First-principles data

LDA predicts that Al$_{2}$PAs [P$\bar{4}$m2] (+1.8% shear deformation between [100] and [001]) has a minimum optical phonon frequency ω$_{min}$ at the Γ point (imaginary modes negative) of 118.9 cm⁻¹.